At the DFT-PBEsol level, the band of the Si-O stretch of OH bonded to Si (mixed with the motion of the slab's own bonds; one mode per cell) at the reacting site after the step O-H* + SiMe3Cl → O-SiMe2Cl* + CH4 on α-cristobalite SiO2(101) with 4.9 single silanols per nm² (1.6 nm² cell) (remark: the product may have lower forms) shows a mean bond length ⟨r⟩ of the stretching bonds of 1.628 Å.
At the DFT-PBEsol level, the band of the N-C stretch of CH3 bonded to N (mixed with the C-C stretch of CH3 bonded to C; 2 modes per cell) at the reacting site after the step Si-H* + Hf(NEtMe)4 → Si-Hf(NEtMe)3* + HNEtMe on Si(100)-(2×1), with one H on each dimer atom (1.2 nm² cell) (remark: the product may have lower forms) shows a mean bond length ⟨r⟩ of the stretching bonds of 1.451 Å.